DFT results

tetragonal lanthanum oxybromide (001) deposited on cubic sodium bromide (100) by r²SCAN+rVV10 with HSE06 band edges => valence band discontinuity ΔEv (positive if higher in the film) -0.413 eV, conduction band discontinuity ΔEc (positive if higher in the film) -0.726 eV
orthorhombic copper germanide (001) covered by cubic titanium carbide (100) by r²SCAN+rVV10 => interfacial work of separation 2.09 J/m², minimum interfacial distance 1.94 Å, contact potential difference 0.0163 eV
cubic strontium fluoride (110) deposited on antiferroelectric lead zirconate (100), coincidence cell 2 by r²SCAN+rVV10 with HSE06 band edges => valence band discontinuity ΔEv (positive if higher in the film) -4.04 eV, conduction band discontinuity ΔEc (positive if higher in the film) 1.50 eV
face-centered cubic rhodium (111)/cubic zinc selenide (111)A Schottky contact by r²SCAN+rVV10 with HSE06 band edges (remark: this method failed a lab check: a barrier's change between two metals on one substrate) => φBn 1.45 eV, φBp 0.895 eV